DFT results

mBEEF predicts that Mg-site Pb (Pb_Mg) in MgZnGaAl2 [I4mm] (1 in every 5 substituted) (remark: doubtful: it includes the strain energy of another functional's geometry) has a substitution energy of 0.8 eV.

TM gives SrPt2InSb [P21/m] (remark: doubtful: it includes the strain energy of another functional's geometry) a ΔH_f of -0.7 eV per atom.

optB86b-vdW predicts that Cu2SnS2Se [Cmc21] (remark: doubtful: it includes the strain energy of another functional's geometry) has a ΔH_f of -0.4 eV per atom.

HISS predicts that a (010) slab of CuCd2InSe4 [Cm] (4.2 Å thick) has an IP of 6.2 eV.

r²SCAN+D3(BJ)-ATM+SOC predicts that a (110) slab of TiV2Ir [F-43m] (4.3 Å thick) has a density of electronic states g(E) within roughly 0.2 eV on either side of the Fermi level of 1.062 states/eV per atom.

SCAN predicts that a neutral vacant Ga site (Va_Ga) in Ba2GaAsO [P-1] (30-atom host supercell) has a calculated largest gap near E_F of 0.353 eV and a calculated electronic gap between occupied and empty levels of 0.000 eV.

r2SCAN meta-GGA predicts that Co3AuN [Pm-3m] has a density of electronic states g(E) within roughly 0.4 eV on either side of the Fermi level of 0.598 states/eV per atom, a spin polarisation of the electronic states near the Fermi level of -70.52 % and a maximum site-projected spin moment of 1.668 Bohr magnetons.

HISS predicts that neutral Pt on the Y site (Pt_Y) (next to 5 Ga and 2 Pt) in Y4PtGa3 [Cm] (32-atom host supercell) has a density of electronic states g(E) within roughly 0.4 eV on either side of the Fermi level of 0.501 states/eV per atom.